DFT results

Na₄O₈SSe (space group F222) | r2SCAN+D3(BJ)-ATM | CBM effective mass: 0.64 m_e
FeCoNi (space group C2/m), (100) surface, 5.9 Å film | r2SCAN | net magnetic moment μ: 1.69 μB/atom
ordered Li₂Se₀.₇₅S₀.₂₅ (space group Pm3̄m) | PBE | atomic volume: 17.4 Å3/atom
orthorhombic strontium stannate (space group Pnma), (001) facet, thickness t = 8.7 Å | SevenNet-l3i5 (machine-learned potential) | specific surface energy: 1.11 J m⁻²